Zr (0001) coating on LaScO3 (100) (orthorhombic perovskite structure) / r2SCAN+rVV10 (remark: this method failed a lab check: a work of adhesion's change between two substrates) / ideal work of separation (W_sep): 2.09 J/m^2 / W_adh (upper limit 2 × metal surface energy): 2.09 J/m^2 / contact angle: 85.8 degrees
cubic NaCl (100)/rhombohedral Al4C3 (0001) interface / r2SCAN+rVV10 / separation work: 0.310 J/m^2 / smallest cross-interface atomic separation: 2.84 angstrom / interface dipole barrier: -0.399 eV
β-(AlxGa1−x)2O3 (x = 0.125)/β-AlGaO3 heterostructure, (001) orientation, at the in-plane lattice constant of β-Ga2O3 / a dielectric-dependent hybrid+SOC (remark: this method failed a lab check: barrier for holes) / valence-band offset (β-Al0.25Ga1.75O3 minus β-AlGaO3): 0.0929 eV
cubic TiW (100) [bcc (100)]/cubic ZrN (100) interface / r2SCAN+rVV10 / separation work: 4.84 J/m^2 / smallest cross-interface atomic separation: 2.09 angstrom / Φ(TiW) − Φ(ZrN): 1.58 eV
WC-type tantalum nitride, partner: Ni(111) / DFT (r2SCAN) / r2SCAN work of adhesion to Ni(111): 5.50 J/m^2 / wetting ratio with the nickel (111) surface calculated using the r²SCAN meta-GGA: 1.29
CdSe/Cd0.3125Mg0.6875Se0.5Te0.5 on Cd0.3125Mg0.6875Se0.5Te0.5(001) / HSE06+SOC / conduction-band offset (Cd0.3125Mg0.6875Se0.5Te0.5 minus CdSe): 1.02 eV / valence-band offset (CdSe minus Cd0.3125Mg0.6875Se0.5Te0.5): -0.0332 eV / theoretical band gap of CdSe: 1.30 eV / theoretical band gap of Cd0.3125Mg0.6875Se0.5Te0.5: 2.29 eV
orthorhombic Mo2C (010) contact on TiO2 (110) [P4_2/mnm], lattice match 2 / r2SCAN+rVV10 with HSE06 band edges (remark: this method failed a lab check: a barrier's change between two metals on one substrate) / n-SBH: 0.492 eV / p-SBH: 2.88 eV
hexagonal AlN (10-10)/orthorhombic SrCO3 (001) heterojunction, lattice match 3 / r2SCAN+rVV10 with HSE06 band edges / valence-band offset (AlN minus SrCO3): 3.02 eV / conduction-band offset (AlN minus SrCO3): 2.26 eV